1. InAlS$_3$ (space group P6$_1$): r2SCAN bulk modulus B 32 GPa
2. MgBe$_4$Se$_5$ (space group P2$_1$): r²SCAN+rVV10 bulk modulus B 73 GPa
3. MgGeSe$_2$ (space group R-3m): r2SCAN bulk modulus B 64 GPa
4. WMoN4 (space group P-6m2): r2SCAN bulk modulus B 364 GPa
5. KLa$_2$Mn$_2$O$_7$ (space group I4/mmm): r2SCAN bulk modulus B 164 GPa
6. Cu$_2$MgTiO$_4$ (space group C2/m): r²SCAN+U bulk modulus B 141 GPa
7. LaCuO$_3$ (space group C2/m): r²SCAN+U bulk modulus B 121 GPa
8. Rb7NbBi2Sb2 (space group P21): r²SCAN+rVV10 bulk modulus B 14 GPa
9. TlBi$_3$ (space group Pm-3m): r²SCAN+rVV10 bulk modulus B 50 GPa
10. bixbyite In2O3 (space group Ia-3): r2SCAN bulk modulus B 169 GPa; vs measured: bulk modulus = 192.7 GPa (cubic bixbyite, single crystal)
11. MgHfAgB$_3$ (space group P-3m1): r2SCAN bulk modulus B 142 GPa
12. Os2IrB6 (space group Cmcm): r2SCAN bulk modulus B 321 GPa